Simulation summary

Calculations on interstitial O in amorphous InGaZnO4 of low density (5.53 g/cm³) (at a site where it rests at charge 0 as a peroxide ion, with O bonded to Ga at 1.99 Å, Zn at 2.10 Å, Zn at 2.43 Å, and O bonded to Zn at 1.98 Å, Zn at 2.01 Å, Fermi level at the conduction band minimum, against ½O2) with HSE06 (remark: a learned potential made the glass; not checked against measurements, and a related check on crystals missed; one site in one model) yield a formation energy in charge state 0 of 0.32 eV and a formation energy in charge state -2 of -1.68 eV.

With r2SCAN+rVV10//rev-vdW-DF2, we obtain for AlCl2 on the (111) surface of molybdenum (remark: the same calculation in rev-vdW-DF2 missed its lab check) a reaction energy of formation from solid aluminum, gaseous HCl and gaseous H2 of -5.36 eV.

Calculations on RuO adsorbed on Ru(0001) precovered with 15.7 Si per nm² (1.02 nm² cell) with rev-vdW-DF2 (remark: this method missed its lab check on clean surfaces; the layer is metastable) yield a reaction energy of formation from solid ruthenium, gaseous H2O and gaseous H2 of -0.10 eV and a ΔE_ads relative to the clean surface (positive = weaker adsorption) of -1.32 eV.

Calculations on AlF2 on the (111) surface of rhodium with optB88-vdW//rev-vdW-DF2 (remark: the same calculation in rev-vdW-DF2 missed its lab check) yield a reaction energy of formation from solid aluminum, gaseous HF and gaseous H2 of -4.33 eV.

Calculations on CN adsorbed on a (111) iridium surface already carrying 6.8 CN per square nanometer (slab area 1.03 × 10⁻¹⁴ cm² per cell) with r2SCAN+rVV10//rev-vdW-DF2 (remark: the same calculation in rev-vdW-DF2 missed its lab check on clean surfaces; the layer rearranges into a higher form than its reference, and a lower one may exist) yield a ΔE_form with CH4, NH3 and H2 gases as the energy reference of 3.59 eV and a ΔE_ads relative to the clean surface (positive = weaker adsorption) of 1.06 eV.